Calculated properties

crystal & symmetry & system & functional & remark & result & experiment \\
\hline
Y3CoTe(110) surface & P21/m & 6.9 Å film & vdW-DF2 & doubtful: it includes the strain energy of another functional's geometry & surface energy 0.92 J/m2 & - \\
Ta3V3O13 & Cm & nitrogen-for-oxygen substitution (site 12 of 13), 1 in 26 & DFT-r2SCAN & - & substitution energy 3.16 eV & - \\
Y3AlSe2 & Immm & - & DFT-r2SCAN & - & density of states within about 0.2 eV of the Fermi level 0.205 states/eV per atom & - \\
Ta3W2Mo3(010) surface & Immm & 11.2 Å film & EAM (force field) & - & surface energy 2.24 J/m2 & - \\
Al5Sb3Te3 & Pmm2 & neutral Al vacancy (next to 4 Sb), 44-atom cell, from the pure elements & DFT-HSE06 & doubtful: it includes the strain energy of another functional's geometry & formation energy 3.66 eV & - \\
hexagonal Gd2O3 & P-3m1 & Na substituting for Gd, 16.7% Na & DFT-r2SCAN & - & net spin moment of the cell 33 μB; largest spin moment on one atom 6.880 μB & - \\
TaGeTe4 & Cmc21 & isolated sheet, 1 layer & PET-OMAD-S (machine-learned potential) & doubtful: it includes the strain energy of another functional's geometry & formation energy -0.18 eV/atom & - \\
K4Ta3NbO12 & Im-3m & zirconium-for-tantalum substitution, 1 in 6 & OFR2 & doubtful & net spin moment of the cell 0.317 μB; largest spin moment on one atom 0.029 μB & - \\
MgVRu2(110) surface & P4/mmm & 8.4 Å film & r²SCAN+rVV10 & doubtful: it includes the strain energy of another functional's geometry & surface energy 2.66 J/m2 & - \\
Hf2TiSiC4 & P3m1 & - & r²SCAN+D3(BJ)+SOC & - & calculated band gap 1.04 eV & - \\
Ru4CuAl5(101) surface & P4/m & 11.0 Å film & DFT-r2SCAN & - & work function 4.18 eV & - \\
ZrUS2Se2 & Pmn21 & - & DFT-HSE06 & - & largest spin moment on one atom 1.842 μB & - \\
La2O3(0001) surface & R-3c & 7.7 Å film & DFT-PBEsol & - & electron affinity 0.95 eV & La2O3 (P-3m1): electron affinity 1.9 eV \\
Ga2AlAsSb2 & Pm & neutral gallium vacancy (site 4 of 4), 24-atom cell, from the pure elements & r²SCAN+rVV10 & doubtful & formation energy 2.58 eV & - \\
Ca2TeO5 & C2/c & - & DFT-r2SCAN & - & calculated widest gap near the Fermi level 3.088 eV; calculated gap between filled and empty levels 3.088 eV & - \\
VHfTaO6 & P42nm & - & DFT-HSE06 & - & largest spin moment on one atom 1.671 μB & - \\
SrV2O5 & P21/m & sodium-for-strontium substitution, 1 in 4 & DFT-PBEsol & doubtful & net spin moment of the cell 0.007 μB; largest spin moment on one atom 0.661 μB & - \\
YbAl2Si2(11-20) surface & P-3m1 & 8.3 Å film & DFT-r2SCAN & 4f levels left out & ionization potential 3.97 eV & - \\
SmRu3B2 & P6/mmm & lanthanum-for-samarium substitution, 1 in 6 & PET-OMat-S (machine-learned potential) & - & substitution energy 0.16 eV & - \\
Ir2PdSn4(10-11) surface & R-3m & 3.6 Å film & DFT-PBEsol & - & density of states within about 0.2 eV of the Fermi level 0.852 states/eV per atom & - \\
K5H4F(100) surface & Immm & 7.8 Å film & MGGAC & - & ionization potential 3.90 eV & - \\
Ti2Se3 & P21/m & - & GFN1-xTB (tight binding) & doubtful: it relaxed to a cell whose proportions differ from the given one's by over 8% & density of states within about 0.4 eV of the Fermi level 2.659 states/eV per atom & - \\
BeZn2SSe2(100) surface & Imm2 & 5.7 Å film & MACE-MPA-0 (machine-learned potential) & - & surface energy 0.36 J/m2 & - \\
AgH3NBr & P21/m & P substituting for N, 1 in 12 & r²SCAN+D3(BJ) & - & substitution energy 1.45 eV & - \\